Relaxed structures from a DFT study of gaseous Ni(OH)(dmap); name: (1-dimethylamino-2-propoxo)(hydroxo)nickel

They can include metastable forms and fragments. An ion may have rearranged or come apart. Learned potentials proposed many of the starting structures.

The neutral form of Ni(OH)(dmap) (5 C, 13 H, 1 N, 1 Ni and 2 O atoms, triplet), relaxed in ωB97X-D3(BJ):
22
pbc="F F F"
Ni -1.802 -0.639 -0.057
O -2.452 -1.85 1.098
H -3.368 -2.123 0.983
O -1.338 0.505 -1.363
C 0.016 0.874 -1.386
C 0.179 2.3 -1.901
C 0.607 0.73 0.024
N 0.148 -0.534 0.635
C 0.852 -1.703 0.093
C 0.23 -0.519 2.099
H 0.57 0.199 -2.073
H 1.24 2.601 -1.932
H -0.236 2.379 -2.916
H -0.37 3.001 -1.252
H 1.713 0.793 0.026
H 0.217 1.55 0.646
H 0.398 -2.615 0.505
H 1.926 -1.676 0.355
H 0.753 -1.727 -1.001
H 1.28 -0.447 2.44
H -0.229 -1.437 2.489
H -0.334 0.339 2.489

The cation of Ni(OH)(dmap) (5 C, 13 H, 1 N, 1 Ni and 2 O atoms, charge +1, doublet), relaxed in ωB97X-D3(BJ):
22
pbc="F F F"
Ni -0.258 -1.165 1.375
O -0.323 -2.857 1.417
H -0.252 -3.555 0.757
O -0.247 0.472 1.819
C -0.106 1.459 0.794
C 0.738 2.621 1.289
C 0.507 0.71 -0.378
N -0.127 -0.657 -0.429
C 0.71 -1.579 -1.239
C -1.513 -0.603 -0.973
H -1.119 1.821 0.543
H 0.26 3.082 2.165
H 1.743 2.277 1.577
H 0.832 3.386 0.504
H 1.58 0.557 -0.195
H 0.38 1.203 -1.356
H 1.682 -1.726 -0.75
H 0.863 -1.13 -2.233
H 0.197 -2.54 -1.356
H -2.124 0.088 -0.381
H -1.955 -1.607 -0.933
H -1.471 -0.258 -2.018

The anion of Ni(OH)(dmap) (5 C, 13 H, 1 N, 1 Ni and 2 O atoms, charge -1, doublet), relaxed in ωB97X-D3(BJ):
22
pbc="F F F"
Ni -0.791 -1.263 1.358
O -1.824 -2.829 1.133
H -2.714 -2.664 1.466
O 0.308 0.219 1.998
C 0.625 1.122 1.02
C 1.915 1.893 1.349
C 0.79 0.417 -0.345
N -0.354 -0.457 -0.604
C -1.537 0.271 -1.035
C -0.063 -1.559 -1.506
H -0.175 1.903 0.886
H 2.172 2.637 0.571
H 1.791 2.417 2.31
H 2.753 1.183 1.458
H 0.941 1.14 -1.179
H 1.683 -0.224 -0.276
H -2.388 -0.425 -1.086
H -1.391 0.744 -2.033
H -1.781 1.053 -0.303
H 0.143 -1.211 -2.544
H -0.916 -2.253 -1.505
H 0.812 -2.112 -1.134
